First-principles data

crystal; case; functional; remark; result
heavily sulfur-doped GaAs (F-43m, 1.4×10²¹ dopant atoms/cm³ on 6.25% of the arsenic sites); neutral dopants on a regular lattice, r2SCAN cell of the dopant-free crystal, SOC off; LAK on r²SCAN geometries; not checked against measurements; "energy of the conduction valley at L relative to the band edge (undoped host) 0.276 eV; change on doping in the energy of the conduction valley at L relative to the band edge 0.141 eV"
Mg-substituted GaAs (F-43m, 1.56% Mg occupancy on the Ga site, 3.4×10²⁰ cm⁻³); neutral dopants on a regular lattice, r2SCAN cell of the dopant-free crystal, SOC off; TASK on r²SCAN geometries; not checked against measurements; "energy of the conduction valley at L relative to the band edge (undoped host) 0.338 eV; change on doping in the energy of the conduction valley at L relative to the band edge -0.004 eV"
GaAs (F-43m) with Si on 3.7% of the As sites (8.1×10²⁰ cm⁻³); periodic array of neutral dopants, at the undoped r2SCAN lattice, no spin-orbit coupling; TASK on r²SCAN geometries; not checked against measurements; "energy of the conduction valley at L relative to the band edge (undoped host) 0.337 eV; change on doping in the energy of the conduction valley at L relative to the band edge -0.024 eV"
C-substituted SiGe (F-43m, 3.12% C occupancy on the Si site, 7.3×10²⁰ cm⁻³); chemically ordered alloy, periodic neutral impurities, r2SCAN lattice of the undoped host, spin-orbit coupling neglected; TASK on r²SCAN geometries; not checked against measurements; energy of the conduction valley at L relative to the band edge (undoped host) 0.541 eV
Ga-substituted SiGe (F-43m, 1.56% Ga occupancy on the Ge site, 3.7×10²⁰ cm⁻³); chemically ordered alloy, periodic neutral impurities, r2SCAN lattice of the undoped host, spin-orbit coupling neglected; TASK on r²SCAN geometries; not checked against measurements; "energy of the conduction valley at L relative to the band edge (undoped host) 0.541 eV; change on doping in the energy of the conduction valley at L relative to the band edge -0.002 eV"
SiGe (F-43m) with Bi on 3.7% of the Ge sites (8.7×10²⁰ cm⁻³); ordered alloy, periodic array of neutral dopants, at the undoped r2SCAN lattice, no spin-orbit coupling; DFT-r2SCAN; not checked against measurements; "energy of the conduction valley at L relative to the band edge (undoped host) 0.421 eV; change on doping in the energy of the conduction valley at L relative to the band edge 0.011 eV"
SiGe (F-43m) with C on 0.926% of the Ge sites (2.2×10²⁰ cm⁻³); ordered alloy, periodic array of neutral dopants, at the undoped r2SCAN lattice, no spin-orbit coupling; TASK on r²SCAN geometries; not checked against measurements; energy of the conduction valley at L relative to the band edge (undoped host) 0.541 eV
heavily oxygen-doped GaAs (F-43m, 1.4×10²¹ dopant atoms/cm³ on 6.25% of the arsenic sites); neutral dopants on a regular lattice, r2SCAN cell of the dopant-free crystal, SOC off; HSE06 on r²SCAN geometries; "not checked against measurements; its carriers are neither clearly free nor bound"; energy of the conduction valley at L relative to the band edge (undoped host) 0.414 eV